First-principles data

beta-Ga2O3 (No. 12), oxygen vacancy, charge +1, spin 1/2, on the O site with 3 Ga at a mean 1.91 Å, about Cs symmetry by hybrid DFT (HSE06) (remark: this charge is never the stable one) => net spin on all the Ga atoms 0.64 electrons, net spin on all the O atoms 0.36 electrons
wurtzite GaN (P63mc), vacancy of Ga, charge -2, spin 1/2, about Cs symmetry by PBEsol on HSE06 geometries => net spin on all the Ga atoms 0.01 electrons, net spin on all the N atoms 0.99 electrons
InGaZnO4 (No. 10), pair made of a silicon substitutional on gallium and a nitrogen substitutional on oxygen, Ga and Zn ordered in rows, charge +1, spin 1/2, on the O site with 2 Ga and 2 Zn at a mean 2.03 Å, about C1 symmetry by hybrid DFT (HSE06) => net spin on all the Ga atoms -0.01 electrons, net spin on all the In atoms 0.00 electrons, net spin on all the N atoms 0.83 electrons, net spin on all the O atoms 0.17 electrons, net spin on all the Si atoms 0.00 electrons, net spin on all the Zn atoms 0.01 electrons